alpha-TiBr3, sheet, 1-layer-thick film by DFT-r2SCAN => electron affinity 4.97 eV
NaZrAl4 in Pm, monoclinic, Hg substituting for Al (site 1 of 4), 1 out of 16 by PET-OMat-S (machine-learned potential) => substitution energy E_sub 0.22 eV